First-principles data

Compound; Symmetry; Theory; Result
Y2MnPt4Ga3; P-4m2; r2SCAN meta-GGA; "4d-projected local density of states at the Fermi level per eV per yttrium atom 0.78; 3d-projected local density of states at the Fermi level per eV per manganese atom 0.57; 5d-projected local density of states at the Fermi level per eV per platinum atom 0.19; 4s-projected local density of states at the Fermi level per eV per gallium atom 0.046; 4p-projected local density of states at the Fermi level per eV per gallium atom 0.39"
Sr-Pd-Cu-Ga compound SrPdCuGa2; P4/nmm; r2SCAN meta-GGA; "bandwidth of hyperbolic dispersion 0.00 eV; mean imaginary part of the interband dielectric function from 800 to 2500 nm 41"
HfTaFe2; P4/mmm; r2SCAN meta-GGA; maximum spin moment within an atomic sphere 1.40 μB
CsNaIrCl6; P312; r²SCAN+rVV10; conduction-band effective mass 18.00 mₑ
Sc-Hf-Mo compound ScHfMo4; F-43m; r2SCAN meta-GGA; "ħω_p 5.01 eV; rms band velocity at the Fermi level 4.72 ×10⁵ m/s; λ × ρ_0 10.4 ×10⁻¹⁶ Ω m²"
Sr2Ni(SeO3)2Cl2; P21/c; r²SCAN+U; "average Sr Bader charge 1.69 e; average Ni Bader charge 1.33 e; average Se Bader charge 2.03 e; average Cl Bader charge -0.76 e; average O Bader charge -1.21 e"
C7H7CaNO6; C2/c; r²SCAN+rVV10 shifted to the HSE06 gap; "E_onset (direct absorption, α = 1/μm) 5.16 eV; computed absorption onset relative to the band gap 0.12 eV; E_onset (direct absorption, α = 10/μm) 5.34 eV; direct absorption coefficient at 589 nm 0.00 per μm; photovoltaic efficiency limit of a 0.5 μm film from direct optical transitions 0.0 %"
BaCaMg2Pd; P4/mmm; r2SCAN meta-GGA; net magnetic moment μ 0.2 Bohr magnetons per atom
K3TaPo2Se2; Fmm2; r²SCAN+rVV10; "shortest Ta–Se distance 2.38 angstrom; shortest Ta–Po distance 2.74 angstrom; shortest K–Se distance 3.28 angstrom"
CaGaGe (calcium gallium germanide); Pnma; r2SCAN meta-GGA; "CIELAB lightness L* 77; color coordinate a* 0.00; b* -3; CIELAB chroma C* 3"
Cs2SnTeS2; C2/m; r²SCAN+rVV10; computed min. direct gap (incl. SOC) 2.09 eV
VB3 (vanadium boride); R-3m; r2SCAN meta-GGA; "reflectance (λ = 450 nm) 47 %; reflectance (λ = 550 nm) 45 %; reflectance (λ = 633 nm) 52 %; reflectance (λ = 650 nm) 53 %"